compound & case & functional & remark & result \\
\hline
free-standing ZrO2 slab (parent phase: monoclinic P21/c, orientation: (001), cation layers: 6) & 2×1 cell, bare & r²SCAN+rVV10 & the same calculation in HSE06 missed its lab check; the k-mesh can miss a band edge & bulk-referenced ionization potential (average of the two surfaces) 8.30 eV \\
freestanding (112)-oriented tetragonal HfO2 (P42/nmc) thin film with a thickness of 8 cation layers & indexed on a 3.6 × 3.6 × 5.2 Å cell, with 3 × (O replaced by NH) on each face per 36 Å² cell & r²SCAN+rVV10 & not checked against measurements; sensitive to the arrangement of H; the k-mesh can miss a band edge & VBM depth below the mean vacuum level of the two faces 4.62 eV; electron affinity referenced to the mean vacuum level of the two surfaces 1.00 eV; calculated Eg (counting any surface states) 3.61 eV \\
freestanding (112)-oriented tetragonal Hf0.5Zr0.5O2 (P42/nmc) thin film with a thickness of 8 cation layers & indexed on a 3.6 × 3.6 × 5.2 Å cell, Hf and Zr in alternate planes, with 3 × (O added as a peroxide) on each face per 37 Å² cell & one-shot HSE06 on r²SCAN+rVV10 orbitals and geometries & not checked against measurements; it may have no barrier to the lower form; only metastable; the k-mesh can miss a band edge & ionisation energy I measured to the upper of the slab's two vacuum levels 8.19 eV; ionisation energy on the lower-vacuum-level side 7.94 eV; electron affinity of the surface with the higher vacuum level 3.78 eV; electron affinity χ at the face with the lower vacuum level 3.54 eV; calculated Eg (counting any surface states) 4.41 eV \\